Simulation summary

lithium scandium oxide [I4_1/amd]; rev-vdW-DF2; density: 3.43 g/cm³; energy above competing phases: -68 meV/atom
RuAsSe [P21/c]; HSE06; calculated least direct gap: 1.60 eV